[HSE06 hybrid DFT] anatase (TiO₂), (N_O–N_O) defect complex, charge +1, spin 1/2, about Cs symmetry, nucleus: N with 1 N at 1.31 Å and 2 Ti at 1.90 to 1.93 Å, part of the defect, 1.31 Å from the atom with the most spin (remark: this charge is never the stable one): principal component of A(¹⁴N) with the smallest absolute value = -4.75 MHz, principal component of A(¹⁴N) with the second-largest magnitude = -6.29 MHz, principal ¹⁴N hyperfine coupling constant of largest magnitude = 44.9 MHz, core spin-polarisation contribution to the ¹⁴N Fermi contact term = -17.1 MHz
[rev-vdW-DF2] solid Fe(C8H9O2)2 (C8H9O2 has SMILES CCOC([O-])=C1C=CC=C1), molecular crystal, space group P21/c, 4 formula units per primitive cell: mean Fe–C bond distance = 2.042 Å, shortest non-bonded O...H distance between molecules = 2.41 Å, shortest non-bonded C...H distance between molecules = 2.74 Å, shortest non-bonded O...C distance between molecules = 3.13 Å, shortest non-bonded Fe...C distance between molecules = 4.28 Å
[transition-state theory on rev-vdW-DF2//r²SCAN+rVV10] OH-terminated α-cristobalite SiO₂(101) with 4.9 OH nm⁻² as single silanols, reaction O-H* + AlMe2Cl → O-AlMe2* + HCl (first ligand exchange), 1.63 nm² cell (remark: r2SCAN+rVV10 missed its lab check on barriers): log10 of the barrier-crossing rate in s⁻¹ per vacant site from the gas phase at 400 °C and 1 Torr = 3.9, log_10 k(100 °C) for barrier crossing by the adsorbed reactant (k in s⁻¹) = 4.8, log_10 k(200 °C) for barrier crossing by the adsorbed reactant (k in s⁻¹) = 6.4, log_10 k(300 °C) for barrier crossing by the adsorbed reactant (k in s⁻¹) = 7.5, log_10 k(400 °C) for barrier crossing by the adsorbed reactant (k in s⁻¹) = 8.2
[TASK] V_O near the interface of orthorhombic HfO₂ with its (100) face on amorphous Al₂O₃, 3.9 Å into the amorphous Al2O3 from interface 2, at a site bonded to 3 Al (remark: one site in one model; a metastable level in HSE06; the same calculation in HSE06 missed its lab check): ε(+1/0) above the valence band of orthorhombic-phase HfO₂ = 3.03 eV
[r²SCAN+rVV10] Sr,Mo-codoped polar orthorhombic HfO₂ (Pca2₁) with 3.12% Sr and 3.12% Mo on the cation sites, stress-free, one quasi-random Hf30SrMoO64 cell, uniform polarization reversal through the tetragonal structure (remark: not checked against measurements): switching barrier Eb = 57.7 meV per formula unit, end-point energy difference of the switching path (final minus initial) at fixed dopant arrangement = -7.6 meV per formula unit, ½ΔP on switching, c-axis component = 52.9 μC/cm2
[r2SCAN meta-GGA] amorphous In-Ga-Zn oxide (In:Ga:Zn = 2:1:1), H atom (neighbours Ga at 1.70 Å (which has 4 O), In at 2.04 Å (2 O); nearest O at 2.54 and 2.68 Å) at an O vacancy holding one H (charge 0; as H on metal; the missing O was bonded to 1 In, 1 Ga and 1 Zn; nearest metals Ga at 1.7 Å, Zn at 1.9 Å, In at 2.5 Å, In at 3.7 Å and In at 3.9 Å) (remark: a learned potential made the glass; it may ionize in a larger cell; this form is never the stable one in HSE06): s-channel spin population in the atom's projector augmented-wave sphere = 0.020 electrons
[r2SCAN meta-GGA] amorphous In-Ga mixed oxide with a molar In-to-Ga ratio of 3:1, 12 non-hydroxyl O atoms (those within 4 Å of the defect) at interstitial H (charge +1; as a hydroxyl; nearest metals In at 2.4 Å, In at 2.6 Å, In at 2.6 Å, In at 2.8 Å and In at 2.9 Å) (remark: not checked against measurements; a learned potential made the glass; without the cell's charged background, about 0.2 eV higher per unit of positive charge): site-averaged initial-state O 1s CLBE shift relative to the same sites without the defect = 0.14 eV
[r²SCAN with HSE06 band edges] ZnMgO₂ (Pmc2₁), point defect Re_Zn, an ordered alloy (remark: spin-orbit coupling matters here, and is left out; less sure for a partly filled d or f shell; a charge may not be stable; the host's gap may be too narrow): (2+/+) defect level above the top of the valence band = 3.10 eV, (2+/+) defect level below the bottom of the conduction band = 0.77 eV, (+/0) defect level above the top of the valence band = 3.14 eV, (+/0) defect level below the bottom of the conduction band = 0.72 eV
[DFT (PBEsol)] β-Si₃N₄(0001) with 6.0 NH₂/nm² and 6.0 NH/nm², band of the Si-N stretch of NH2 bonded to Si (mixed with the motion of the slab's own bonds; 7 modes per cell) at the reacting site before the step N-H* + MoCl5 → N-MoCl4* + HCl, 1.5 nm² cell (remark: not checked against measurements): out-of-plane IR intensity per cell = 75 km/mol
[r²SCAN on HSE06 geometries] diamond cubic Si (Fd-3m), Pt on Si's site next to interstitial Na, charge 0, spin 1/2, about C1 symmetry, nucleus: Si with 1 Pt at 2.33 Å and 3 Si at 2.33 to 2.38 Å, 2.33 Å from the atom with the most spin (remark: the ground state is unsure; the isotropic part lacks core polarization): Fermi-contact hyperfine coupling a for silicon-29 = -58.9 MHz, anisotropic ²⁹Si hyperfine constant b (A∥ = a + 2b) = -16.0 MHz
[r²SCAN on HSE06 geometries] cubic Y₂O₃ (Ia3̄), (N_O–Al_Y) defect complex, charge 0, spin 1/2, on the Y site with 6 O at a mean 2.28 Å, about C1 symmetry, nucleus: Al with 3 O at 1.84 to 1.88 Å and 1 N at 1.95 Å, part of the defect, 1.95 Å from the atom with the most spin (remark: the isotropic part lacks core polarization): isotropic hyperfine parameter a for ²⁷Al = -36.8 MHz, axial part b of the aluminum-27 hyperfine interaction (A∥ = A_iso + 2b) = -0.59 MHz
[HISS] O vacancy with added NH near the interface of SiO2 on Si(001) (model 2), 0.8 Å into the Si from interface 1 (remark: one site in one model; not checked against measurements): passivation energy relative to molecular N₂ and H₂, EF at Si mid-gap, negative when exothermic = -1.68 eV, passivation energy ΔE_pass with NH₃ as precursor and H₂ as by-product (negative = exothermic), EF at midgap of Si = -0.45 eV
[r²SCAN+rVV10] an O dangling bond (backed by one Al) near the interface of amorphous Al2O3 on monolayer WSe2, 1.1 Å into the amorphous Al2O3 from interface 2, total charge 0, reaction: O-H → bare O + H on a nearby anion (remark: one path at one site in one model; only H's modes are counted, with one too many at the saddle; not checked against measurements): zero-point energy contribution to the forward reaction barrier for hydrogen (¹H) = -0.106 eV, zero-point energy correction to the forward activation energy, with deuterium = -0.075 eV, ZPVE correction to the reverse reaction barrier with H = -0.086 eV, ΔE_ZPE,rev (D) = -0.061 eV, zero-point energy correction to the reaction energy, with hydrogen = -0.019 eV, ΔZPE of reaction for D = -0.014 eV
[r²SCAN+rVV10//rev-vdW-DF2] solid Zn(C13H22N)(Et) (C13H22N has SMILES Cc1c(C)c(CCN(C)C)[c-](C)c1C), molecular crystal, space group P21/c, 8 formula units per primitive cell (remark: the same calculation in rev-vdW-DF2 missed its lab check on differences between like compounds; the molecule's bonding changes as it leaves the crystal): E_sub (no ZPE or thermal corrections) = 122.2 kJ mol⁻¹, molar enthalpy of sublimation at T = 298 K, taken as the electronic sublimation energy minus 2RT = 117.2 kJ mol⁻¹
[PW6B95-D3(BJ)//ωB97X-D3(BJ)] gas-phase ligand-exchange reaction MoI₄ + SiH₂Cl₂ → MoHI₃ + SiHCl₂I (remark: not checked against measurements): 298 K reaction enthalpy = 61.7 kJ mol⁻¹
[HSE06 hybrid DFT] β-Ga2O3 (C2/m), Ca on Ga's site next to Zr on Ga's site, charge +1, spin 1/2, on the Ga site with 6 O at a mean 2.00 Å and the Ga site with 6 O at a mean 2.00 Å, about C1 symmetry, nucleus: O with 2 Ga at 1.91 to 2.07 Å and 1 Ca at 2.29 Å, with the most spin: net p-electron spin within the atom's projector augmented-wave sphere = 0.673 electrons
[r2SCAN meta-GGA] Sr,Mo-codoped polar orthorhombic HfO₂ (Pca2₁) with 6.25% Sr and 6.25% Mo on the cation sites, stress-free, one quasi-random Hf28Sr2Mo2O64 cell, uniform polarization reversal through the tetragonal structure (remark: not checked against measurements): switching barrier Eb = 21.0 meV per formula unit, end-point energy difference of the switching path (final minus initial) at fixed dopant arrangement = -12.5 meV per formula unit, ½ΔP on switching, c-axis component = 48.1 μC/cm2
[r²SCAN ΔSCF] amorphous In-Ga mixed oxide with a molar In-to-Ga ratio of 1:2, Ga atom (neighbours O at 1.92, 1.94, 2.00 and 2.01 Å; H at 1.56 Å; nearest metal Ga at 2.89 Å; 1.56 Å from the defect) at interstitial H (charge -1; as H on metal; nearest metals Ga at 1.6 Å, In at 2.5 Å, Ga at 2.7 Å, Ga at 2.8 Å and In at 3.5 Å) (remark: not checked against measurements; a learned potential made the glass; usually not the lowest form at this charge; includes a lasting rearrangement of the glass; without the cell's charged background, about 0.2 eV higher per unit of positive charge): Ga 2p XPS binding energy shift vs. the mean over Ga atoms in the defect-free film = -0.47 eV
[DD-r²SCAN] zinc-blende GaAs (F-43m), Mg on Ga's site next to interstitial H, in its lowest form at each charge (remark: the pair may not be bound): trace of the relaxation volume tensor for q = -2, EF at the VBM = 10.4 Å^3, defect relaxation volume in charge state -2 at EF = E_CBM = -25.9 Å^3, min. slope of formation energy vs. (001) biaxial tensile strain across orientational variants of the defect, q = -2, EF = VBM = -62 meV/%, (dE_f/dε_∥)_max over orientations, (001) biaxial strain, tension positive, q = -2, EF = E_VBM = -43 meV/%, strain derivative of the defect formation energy for uniaxial stress along [110] (tensile strain positive), charge state -2, EF at the VBM, minimum over defect orientations = -41 meV/%, formation energy change per unit tensile strain under [110] uniaxial stress, highest value over orientations, q = -2, EF at the valence band maximum = -2 meV/%
[r²SCAN ΔSCF on r²SCAN+rVV10 geometries] bare Mo(110) surface, surface Mo atom (bonded to 10 Mo, and to Cl of the adsorbate; level with the adsorbate-free surface's top heavy atom; one of 4 alike) beside reacted AlMeCl2 (split into CH3Al (on Mo) and 2 × Cl (on Mo)), coverage 0.89 per nm² (remark: its lab check passed, but had no case like this; other products may be lower): BE(Mo 3d5/2) relative to the Fermi edge with single-line experimental calibration = 227.74 eV, Mo 3d5/2 binding energy shift relative to the substrate peak = -0.15 eV, initial-state contribution to the substrate-referenced molybdenum 3d5/2 binding-energy shift = 0.00 eV, Mo 3d5/2 core-level shift from the substrate line (final-state part only) = -0.15 eV
[PW6B95-D3(BJ)//ωB97X-D3(BJ)] bimolecular gas-phase abstraction step O + Ti(CH₃)Cl₃ → Ti(CH₂)Cl₃ + OH (remark: the same calculation in ωB97M-V missed its lab check on transition metals' reaction enthalpies): 298 K reaction enthalpy = -14.1 kJ mol⁻¹
[rev-vdW-DF2] CH₃CCHCCH₃ adsorbed on θ-CuAl₂(101) (Al/Cu-terminated) (remark: the surface itself rearranges): smallest bond length between C of the adsorbate and Al of the surface = 2.01 Å, smallest bond length between C of the adsorbate and Cu of the surface = 2.13 Å, longest C-C bond length in the adsorbate = 1.54 Å
[RPBE on r²SCAN geometries] TiSi (Pnma), vacancy-mediated migration of Pd, on Ti's site, paired with a vacancy of Ti, axes b < c < a (remark: the same calculation in r2SCAN missed its lab check): extrinsic diffusion activation energy (fixed vacancy concentration) = 2.65 eV
[HSE06 on r²SCAN geometries] amorphous In-Zn mixed oxide with a molar In-to-Zn ratio of 5:1, O atom (bonded to 2 In and 1 Zn; 3.66 Å from the defect) at interstitial H (charge -1; as H on metal; nearest metals In at 1.9 Å, In at 1.9 Å, In at 3.1 Å, In at 3.3 Å and Zn at 3.4 Å) (remark: such values missed their lab check; a learned potential made the glass; usually not the lowest form at this charge): ¹⁷O C_Q = 5.11 MHz